Simulation summary

The reaction O-H* + Si(NMe2)4 → O-Si(NMe2)3* + HNMe2 (first ligand exchange) on α-cristobalite SiO₂(101) surface with 4.9 single silanol groups/nm² (lateral cell size 1.63 nm²) was studied in HSE06-D3(BJ)//r2SCAN+rVV10, where its calculated gap of the thin slab with its surface states (before the step) equals 7.75 eV, its highest occupied level of the slab (before the step, relative to vacuum) equals -9.20 eV, its lowest unoccupied level of the slab (before the step, relative to vacuum) equals -1.44 eV, its calculated gap of the thin slab with its surface states (at the transition state) equals 4.92 eV, its calculated gap of the thin slab with its surface states (after the step, with any gaseous product gone) equals 4.98 eV and its highest occupied level of the slab (after the step, with any gaseous product gone, relative to vacuum) equals -5.76 eV.